Simulation summary

r²SCAN predicts that KGa(SeO3)2 (space group Pnma) (at T = 300 K) has a frequency below which heat is carried in 100 nm grains (50%) of 64 cm-1 and a frequency below which heat is carried in 100 nm grains (90%) of 172 cm-1.

r²SCAN predicts that Cd3BeS4 (space group P-43m) (at 600 K) has a frequency below which heat is carried in 100 nm grains (50%) of 50 cm-1 and a frequency below which heat is carried in 100 nm grains (90%) of 91 cm-1.

r²SCAN predicts that Ca3Cu2O4Cl2 (space group I4/mmm) (at 300 K) has a frequency below which heat is carried in 100 nm grains (50%) of 121 cm-1 and a frequency below which heat is carried in 100 nm grains (90%) of 408 cm-1.

r2SCAN+rVV10 gives SrCa2Bi2 (space group P-3m1) (at T = 300 K) a frequency below which heat is carried in 100 nm grains (50%) of 40 cm-1 and a frequency below which heat is carried in 100 nm grains (90%) of 74 cm-1.

r²SCAN predicts that Ba3P3N7 (space group P2/c) (at T = 300 K) has a frequency below which heat is carried in 100 nm grains (50%) of 60 cm-1 and a frequency below which heat is carried in 100 nm grains (90%) of 517 cm-1.

r2SCAN+rVV10 predicts that TlTbSe2 (space group R-3m) (at T = 300 K) has a frequency below which heat is carried in 100 nm grains (50%) of 57 cm-1 and a frequency below which heat is carried in 100 nm grains (90%) of 148 cm-1.

r²SCAN predicts that Ca3BN3 (space group P6_3/m) (at T = 600 K) has a frequency below which heat is carried in 100 nm grains (50%) of 106 cm-1 and a frequency below which heat is carried in 100 nm grains (90%) of 272 cm-1.

r2SCAN+rVV10 predicts that Ga2Se5 (space group I4/m) (at T = 600 K) has a frequency below which heat is carried in 100 nm grains (50%) of 49 cm-1 and a frequency below which heat is carried in 100 nm grains (90%) of 130 cm-1.

r2SCAN+rVV10 predicts that TlSbP2S6 (space group P2_1) (at T = 300 K) has a frequency below which heat is carried in 100 nm grains (50%) of 23 cm-1 and a frequency below which heat is carried in 100 nm grains (90%) of 68 cm-1.

r²SCAN predicts that CsUO3F (space group P2_1/m) (at T = 300 K) has a frequency below which heat is carried in 100 nm grains (50%) of 53 cm-1 and a frequency below which heat is carried in 100 nm grains (90%) of 503 cm-1.

r²SCAN predicts that BaCu2V2O8 (space group I-42d) (at T = 600 K) has a frequency below which heat is carried in 100 nm grains (50%) of 43 cm-1 and a frequency below which heat is carried in 100 nm grains (90%) of 271 cm-1.

r²SCAN gives Ag2NiGeS4 (space group P1) (at 300 K) a frequency below which heat is carried in 100 nm grains (50%) of 33 cm-1 and a frequency below which heat is carried in 100 nm grains (90%) of 120 cm-1.